mBEEF gives Al3InN2As2 (Cm) a calculated band gap of 0.00 eV. r2SCAN predicts that Ni2Co6Fe (Immm) has a lattice constant b of 7.338 Å, a lattice constant c of 10.85 Å and a density of 8.970 g/cm³. r2SCAN predicts that Ga3Co6Fe (P21/m) (+3% uniaxial strain along [100]) has a volume of 11.7 Å³ per atom. r2SCAN gives AlAuTeSe (P4mm) (at 4 GPa) a volume of 21.3 Å³ per atom. HSE06 predicts that RhAgTl2Cl6 (Fm-3m) has a calculated band gap of 2.18 eV. MACE-MPA-0 (machine-learned potential) predicts that Hg3Zn5S6Se2 (P3m1) has a bulk modulus of 54 GPa. PET-MAD-S 1.6 (machine-learned potential) predicts that Zn3Cd2SeSTe3 (Cm) (Cm order with 56% unlike pairs) has an energy relative to the Cm order with 67% unlike pairs of 0.491 meV/atom. MACE-MPA-0 (machine-learned potential) predicts that Mg2NiGaO6 (R3) (-0.5% biaxial strain in the (0001) plane) has a volume of 9.9 Å³ per atom. LDA predicts that ZnV3 (Pm-3m) (spins alternating (111) planes) (remark: doubtful: it includes the strain energy of another functional's geometry) has an energy relative to the ferromagnetic start of -0.11 meV per V atom. PBEsol gives a sheet of SnS2 an ionization potential of 6.75 eV. PBEsol gives Al3NiCuIrY3 (P-62m) a volume of 18.5 Å³ per atom. r2SCAN gives Cu4ZnCdSi2S4Se4 (P1) (+0.5% uniaxial strain along [010]) a mean electron mass of 0.17 electron masses.